{"formula": "alpha-Al2O3", "sg": "R-3c", "case": "zinc-zinc pair (ZnAl–ZnAl), charge 0, spin 1, about Ci symmetry, nucleus: O with 4 Al at 1.87 to 2.01 Å, 2.59 Å from the atom with the most spin, mean of 2 alike", "xc": "DD-PBE0 on HSE06 geometries", "remark": "HSE06, which gave the structure, may spread the hole too far", "isotropic ¹⁷O hyperfine constant A_iso [MHz]": -5.50, "anisotropic part b of the ¹⁷O hyperfine interaction (A∥ = a_iso + 2b) [MHz]": -6.06, "¹⁷O quadrupolar coupling constant C_Q [MHz]": 1.28, "atomic spin population (Voronoi partitioning) [electrons]": 0.066}
{"formula": "α-quartz SiO2", "sg": "P3_221", "case": "copper-germanium pair (Cu(i)–Ge(Si)), charge 0, spin 1/2, about C1 symmetry, nucleus: O with 2 Si at 1.65 to 1.66 Å and 1 Cu at 1.98 Å, 1.98 Å from the atom with the most spin", "xc": "HSE06", "remark": "this charge is never the stable one", "isotropic ¹⁷O hyperfine constant A_iso [MHz]": -20.2, "anisotropic part b of the ¹⁷O hyperfine interaction (A∥ = a_iso + 2b) [MHz]": -3.00, "atomic spin population (Voronoi partitioning) [electrons]": 0.019, "local s-channel spin population (PAW-sphere projection) [electrons]": 0.002, "PAW-sphere p spin population of the atom [electrons]": 0.011}
{"formula": "tetragonal TiSrO3", "case": "titanium-site osmium (OsTi), charge +1, spin 3/2, about C1 symmetry, nucleus: O with 1 Os at 1.95 Å, 1 Ti at 2.00 Å and 2 Sr at 2.69 to 2.78 Å, 1.95 Å from the atom with the most spin", "xc": "HSE06", "remark": "some of the distortion may be the host's own", "isotropic ¹⁷O hyperfine constant A_iso [MHz]": -1.98, "anisotropic part b of the ¹⁷O hyperfine interaction (A∥ = a_iso + 2b) [MHz]": 3.65, "¹⁷O quadrupolar coupling constant C_Q [MHz]": -4.04, "asymmetry of the EFG tensor": 0.02, "atomic spin population (Voronoi partitioning) [electrons]": 0.137, "local s-channel spin population (PAW-sphere projection) [electrons]": 0.001}
{"formula": "periclase (MgO)", "case": "titanium-scandium pair (TiMg–ScMg), charge +1, spin 1, about C2v symmetry, nucleus: O with 6 Mg at 2.08 to 2.11 Å, 4.7 Å from the atom with the most spin, mean of 2 alike", "xc": "PBEsol on HSE06 geometries", "isotropic ¹⁷O hyperfine constant A_iso [MHz]": -0.71, "anisotropic part b of the ¹⁷O hyperfine interaction (A∥ = a_iso + 2b) [MHz]": -0.15, "¹⁷O quadrupolar coupling constant C_Q [MHz]": 0.19, "atomic spin population (Voronoi partitioning) [electrons]": 0.001}
{"formula": "beta-Ga2O3", "sg": "C2/m", "case": "Fe on Ga's site next to N on O's site, charge +1, spin 5/2, on the Ga site with 6 O at a mean 2.00 Å and the O site with 3 Ga at a mean 1.87 Å, about Cs symmetry, nucleus: O with 3 Ga at 1.82 to 2.06 Å and 1 Fe at 2.13 Å, 2.13 Å from the atom with the most spin, mean of 2 alike", "xc": "DD-PBE0 on HSE06 geometries", "isotropic ¹⁷O hyperfine constant A_iso [MHz]": -9.47, "anisotropic part b of the ¹⁷O hyperfine interaction (A∥ = a_iso + 2b) [MHz]": -2.66, "¹⁷O quadrupolar coupling constant C_Q [MHz]": -2.88, "atomic spin population (Voronoi partitioning) [electrons]": 0.068}
{"formula": "monoclinic ZrO2", "case": "lanthanum-chlorine pair (LaZr–ClO), charge +1, spin 1/2, on the O site with 3 Zr at a mean 2.09 Å, about C1 symmetry, nucleus: O with 3 Zr at 2.03 to 2.18 Å, 2.65 Å from the atom with the most spin", "xc": "PBEsol on HSE06 geometries", "remark": "this charge is never the stable one", "isotropic ¹⁷O hyperfine constant A_iso [MHz]": -5.50, "anisotropic part b of the ¹⁷O hyperfine interaction (A∥ = a_iso + 2b) [MHz]": -11.0, "¹⁷O quadrupolar coupling constant C_Q [MHz]": -1.07, "atomic spin population (Voronoi partitioning) [electrons]": 0.070}
{"formula": "HfZrO4", "sg": "Pc", "case": "N on O's site next to Sc on Hf's site, polar orthorhombic phase, Hf and Zr in alternate (001) planes, charge +3, spin 1/2, on the O site with 2 Hf and 1 Zr at a mean 2.11 Å, about C1 symmetry, nucleus: O with 1 N at 1.35 Å, 1 Sc at 2.25 Å and 2 Zr at 2.31 to 2.45 Å, 1.35 Å from the atom with the most spin", "xc": "HSE06", "isotropic ¹⁷O hyperfine constant A_iso [MHz]": -18.1, "anisotropic part b of the ¹⁷O hyperfine interaction (A∥ = a_iso + 2b) [MHz]": -26.8, "¹⁷O quadrupolar coupling constant C_Q [MHz]": -12.6, "asymmetry of the EFG tensor": 0.50, "atomic spin population (Voronoi partitioning) [electrons]": 0.143, "local s-channel spin population (PAW-sphere projection) [electrons]": 0.003}
{"formula": "rutile (TiO2)", "case": "titanium-site iridium (IrTi), charge +3, spin 1, about D2h symmetry, nucleus: O with 3 Ti at 1.94 to 2.00 Å, 4.56 Å from the atom with the most spin, mean of 8 alike", "xc": "PBEsol on HSE06 geometries", "remark": "the ground state is unsure", "isotropic ¹⁷O hyperfine constant A_iso [MHz]": -0.18, "anisotropic part b of the ¹⁷O hyperfine interaction (A∥ = a_iso + 2b) [MHz]": -0.44, "atomic spin population (Voronoi partitioning) [electrons]": 0.005}
{"formula": "InGaZnO4", "sg": "P2/m", "case": "Rh on Ga's site, Ga and Zn ordered in rows, charge 0, spin 1, about Cs symmetry, nucleus: O with 2 Zn at 1.96 to 1.97 Å, 1 Rh at 2.02 Å and 1 Ga at 2.08 Å, 2.02 Å from the atom with the most spin", "xc": "r²SCAN on HSE06 geometries", "remark": "in a test radical the isotropic part was over 25% off the all-electron value", "isotropic ¹⁷O hyperfine constant A_iso [MHz]": -35.6, "anisotropic part b of the ¹⁷O hyperfine interaction (A∥ = a_iso + 2b) [MHz]": 8.20}
{"formula": "rutile SnO2", "sg": "P42/mnm", "case": "N on O's site next to Zn on Sn's site, charge 0, spin 1/2, about C1 symmetry, nucleus: O with 1 N at 1.34 Å, 1 Zn at 2.15 Å and 1 Sn at 2.27 Å, part of the defect, 1.34 Å from the atom with the most spin", "xc": "DD-PBE0 on HSE06 geometries", "isotropic ¹⁷O hyperfine constant A_iso [MHz]": -29.7, "anisotropic part b of the ¹⁷O hyperfine interaction (A∥ = a_iso + 2b) [MHz]": -44.0, "atomic spin population (Voronoi partitioning) [electrons]": 0.243}
{"formula": "monoclinic HfO2", "sg": "P21/c", "case": "Nb on Hf's site next to Sn on Hf's site, charge -2, spin 1/2, about C1 symmetry, nucleus: O with 1 Nb at 2.04 Å and 2 Hf at 2.07 to 2.13 Å, 2.04 Å from the atom with the most spin", "xc": "PBEsol on HSE06 geometries", "isotropic ¹⁷O hyperfine constant A_iso [MHz]": 3.94, "anisotropic part b of the ¹⁷O hyperfine interaction (A∥ = a_iso + 2b) [MHz]": -3.73, "¹⁷O quadrupolar coupling constant C_Q [MHz]": 1.53, "atomic spin population (Voronoi partitioning) [electrons]": 0.039}
{"formula": "hafnon (HfSiO4)", "case": "hafnium-site copper (CuHf), charge -1, spin 1, about C2v symmetry, nucleus: O with 1 Si at 1.62 Å, 1 Cu at 2.18 Å and 1 Hf at 2.19 Å, 2.18 Å from the atom with the most spin, mean of 2 alike", "xc": "PBEsol on HSE06 geometries", "isotropic ¹⁷O hyperfine constant A_iso [MHz]": -25.5, "anisotropic part b of the ¹⁷O hyperfine interaction (A∥ = a_iso + 2b) [MHz]": -6.54, "¹⁷O quadrupolar coupling constant C_Q [MHz]": 3.67, "atomic spin population (Voronoi partitioning) [electrons]": 0.083}